First-principles data

Calculations on a Zn atom (bonded to 4 O; 3.10 Å from the defect) at interstitial H (charge +1; as a hydroxyl; nearest metals Ga at 2.5 Å, Zn at 2.7 Å, In at 2.9 Å, Ga at 3.0 Å and In at 3.0 Å) in a-InGaZnO4 at a low density of 5.24 g/cm³ with LAK on r2SCAN geometries (remark: such values missed their lab check; a learned potential made the glass) yield a ⁶⁷Zn C_Q of 26.9 MHz.